| Crystal | Space group | Method | Remark | Result |
|---|---|---|---|---|
| S2Ta3 | Aem2 | HSE06 with spin–orbit coupling | - | undoped carriers of each sign (300 K) 2.6e+19 per cm³; undoped carriers of each sign (600 K) 7.7e+19 per cm³; undoped carriers of each sign (900 K) 1.4e+20 per cm³ |
| CaCu2P2 | I4/mmm | r²SCAN with spin–orbit coupling | The undoped crystal's own electrons and holes change the coefficient by 10 μV/K or more up to 10²¹ per cm³ at 300 K, up to 10²¹ at 600 K and up to 10²¹ at 900 K, and the second set's often at heavier doping and lower temperature too. Those values, of which some even have their sign reversed, hang on the overlap, and on giving electrons and holes the same relaxation time. r2SCAN can close a real gap | undoped carriers of each sign (300 K) 1.4e+21 per cm³; undoped carriers of each sign (600 K) 1.4e+21 per cm³; undoped carriers of each sign (900 K) 1.6e+21 per cm³ |
| RhSnTe | P21/c | r²SCAN with spin–orbit coupling | The undoped crystal's own electrons and holes change the coefficient by 10 μV/K or more up to 10¹⁸ per cm³ at 300 K, up to 10¹⁹ at 600 K and up to 10²⁰ at 900 K, and the second set's often at heavier doping and lower temperature too. Those values hang on the gap, and on giving electrons and holes the same relaxation time. r2SCAN usually makes a gap too narrow. HSE06 gives these bands a gap of 0.49 eV | undoped carriers of each sign (300 K) 1.1e+17 per cm³; undoped carriers of each sign (600 K) 4.4e+18 per cm³; undoped carriers of each sign (900 K) 2.6e+19 per cm³ |
| NaTl-type GaLi | - | HSE06 with spin–orbit coupling | - | undoped carriers of each sign (300 K) 1.9e+20 per cm³; undoped carriers of each sign (600 K) 2.4e+20 per cm³; undoped carriers of each sign (900 K) 3.1e+20 per cm³ |
| MoS3SeW | P3m1 | r²SCAN with spin–orbit coupling | The undoped crystal's own electrons and holes change the coefficient by 10 μV/K or more up to 10¹⁹ per cm³ at 900 K, and the second set's often at heavier doping and lower temperature too. Those values hang on the gap, and on giving electrons and holes the same relaxation time. r2SCAN usually makes a gap too narrow. HSE06 gives these bands a gap of 1.08 eV | undoped carriers of each sign (600 K) 4e+16 per cm³; undoped carriers of each sign (900 K) 9.2e+17 per cm³ |
| CuSnTm | P63/mmc | HSE06 | - | undoped carriers of each sign (300 K) 1.6e+21 per cm³; undoped carriers of each sign (600 K) 1.6e+21 per cm³; undoped carriers of each sign (900 K) 1.6e+21 per cm³ |
| HgMgTe2 | R3m | HSE06 with spin–orbit coupling | - | undoped carriers of each sign (600 K) 5.8e+15 per cm³; undoped carriers of each sign (900 K) 1.4e+17 per cm³ |
| CsCuS4 | P212121 | r²SCAN with spin–orbit coupling | The holes are so heavy that they may hop rather than move in bands, which the calculation assumes | undoped carriers of each sign (900 K) 8.8e+15 per cm³ |
| AgTe2Y | P-421m | r²SCAN with spin–orbit coupling | The undoped crystal's own electrons and holes change the coefficient by 10 μV/K or more up to 10¹⁸ per cm³ at 900 K, and the second set's often at heavier doping and lower temperature too. Those values hang on the gap, and on giving electrons and holes the same relaxation time. r2SCAN usually makes a gap too narrow. HSE06 gives these bands a gap of 1.38 eV | undoped carriers of each sign (600 K) 1.6e+15 per cm³; undoped carriers of each sign (900 K) 1.2e+17 per cm³ |
| MgPt2Sb2Zr | I-42d | HSE06 with spin–orbit coupling | - | undoped carriers of each sign (300 K) 3.8e+14 per cm³; undoped carriers of each sign (600 K) 1.4e+17 per cm³; undoped carriers of each sign (900 K) 1.6e+18 per cm³ |
| AsSb2Se2 | C2/m | r²SCAN with spin–orbit coupling | The undoped crystal's own electrons and holes change the coefficient by 10 μV/K or more up to 10¹⁹ per cm³ at 300 K, up to 10¹⁹ at 600 K and up to 10²⁰ at 900 K, and the second set's often at heavier doping and lower temperature too. Those values, of which some even have their sign reversed, hang on the gap, and on giving electrons and holes the same relaxation time. r2SCAN usually makes a gap too narrow. HSE06 gives these bands a gap of 0.29 eV | undoped carriers of each sign (300 K) 8.5e+17 per cm³; undoped carriers of each sign (600 K) 7.1e+18 per cm³; undoped carriers of each sign (900 K) 2.1e+19 per cm³ |
| Ag2HgS2Se2Sn | Fmm2 | r²SCAN with spin–orbit coupling | The undoped crystal's own electrons and holes change the coefficient by 10 μV/K or more up to 10¹⁹ per cm³ at 300 K, up to 10²⁰ at 600 K and up to 10²⁰ at 900 K, and the second set's often at heavier doping and lower temperature too. Those values, of which some even have their sign reversed, hang on the gap, and on giving electrons and holes the same relaxation time. r2SCAN usually makes a gap too narrow. HSE06 gives these bands a gap of 0.59 eV | undoped carriers of each sign (300 K) 6.6e+17 per cm³; undoped carriers of each sign (600 K) 4.2e+18 per cm³; undoped carriers of each sign (900 K) 1.3e+19 per cm³ |
| Tb2MgGe2 | P4/mbm | HSE06 | - | undoped carriers of each sign (300 K) 1e+21 per cm³; undoped carriers of each sign (600 K) 1.1e+21 per cm³; undoped carriers of each sign (900 K) 1.1e+21 per cm³ |
| CdNa2Sn | P63/mmc | HSE06 with spin–orbit coupling | - | undoped carriers of each sign (300 K) 5.9e+19 per cm³; undoped carriers of each sign (600 K) 7.5e+19 per cm³; undoped carriers of each sign (900 K) 9.9e+19 per cm³ |
| titanium(II) sulfide (TiS) | P-6m2 | HSE06 with spin–orbit coupling | - | undoped carriers of each sign (300 K) 3.2e+20 per cm³; undoped carriers of each sign (600 K) 3.8e+20 per cm³; undoped carriers of each sign (900 K) 4.8e+20 per cm³ |
| Cd3STe2 | P3m1 | r²SCAN with spin–orbit coupling | The undoped crystal's own electrons and holes change the coefficient by 10 μV/K or more up to 10¹⁸ per cm³ at 600 K and up to 10¹⁹ at 900 K, and the second set's often at heavier doping and lower temperature too. Those values, of which some even have their sign reversed, hang on the gap, and on giving electrons and holes the same relaxation time. r2SCAN usually makes a gap too narrow. HSE06 gives these bands a gap of 0.70 eV | undoped carriers of each sign (300 K) 3.9e+15 per cm³; undoped carriers of each sign (600 K) 3.5e+17 per cm³; undoped carriers of each sign (900 K) 2.1e+18 per cm³ |